DFT results

## CrTeS (#166)
r2SCAN+rVV10 results
magnetisation: 0.45 T
spin polarisation at Fermi level: 43 %

## Y3Ni3Si (#12)
r2SCAN results
absorption of a small sphere in water (400 to 700 nm): 20 μm²/μm³
absorption of a small sphere in water (700 to 1350 nm): 5.8 μm²/μm³

## ErScO2Te (#11)
r2SCAN results
hole mass (along b): 0.20 m_e
hole mass (normal to the ab plane): 1.5 m_e
hole mass (along a): 9.3 m_e

## CoPSe (Pca21)
r2SCAN results
energy above hull: 22 meV/atom
cohesive energy: 4.00 eV/atom
density: 6.43 g/cm³
experiment: CoPSe (pyrite type, high-pressure modification, Pa-3): density 6.29 g/cm³ (298 K, X-ray density)

## Y2Ru3Al (#194)
r2SCAN results
electrons per atom (filled shells, Y 4d): 2.1
band centre from the Fermi level (filled shells, Y 4d): -2.12 eV
electrons per atom (filled shells, Ru 4d): 7.3
band centre from the Fermi level (filled shells, Ru 4d): -2.32 eV
electrons per atom (filled shells, Al 3p): 2.1
band centre from the Fermi level (filled shells, Al 3p): -2.96 eV

## Ca2FeSn2 (#12)
r2SCAN results
elastic constant (C46): 1.2 GPa

## YPtP (#187)
r2SCAN results
field gradient Vzz (Y): 0.43 ×10²¹ V/m²
field gradient's asymmetry (Y): 0.00
field gradient Vzz (P): -4.13 ×10²¹ V/m²
field gradient's asymmetry (P): 0.00

## Rb3SrCe2S6 (#12)
r2SCAN+rVV10 results
largest spin moment within a sphere: 0.56 μB